Calculated properties

At the DFT-PBE level, a neutral Ti-on-Si antisite in CaTiSiO5 (C2/c) (32-atom cell, from the pure elements) (remark: doubtful: it includes the strain energy of another functional's geometry) shows a defect formation energy of -0.07 eV.
When Si0.5Ge0.5 (alloy, amorphous) is measured, the optical gap is 1.43 eV (film, hydrogenated a-Si,Ge:H, about 50 at.% Ge, magnetron sputtered, Tauc plot). According to rSCAN, a P atom occupying a Si lattice site (next to 3 Ge and 1 Si) in SiGe (Cc) (P doping level: 16.7%) has a calculated largest spacing between adjacent energy levels near the Fermi level of 0.305 eV and a calculated energy gap between occupied and unoccupied states of 0.000 eV.